When tetragonal HgI$_{2}$(001) grown on orthorhombic CaSc$_{2}$O$_{4}$(001) is calculated with r2SCAN+rVV10 with HSE06 band edges, the valence band step from CaSc$_{2}$O$_{4}$ to HgI$_{2}$ is 0.584 eV and the conduction band step from CaSc$_{2}$O$_{4}$ to HgI$_{2}$ is -2.84 eV.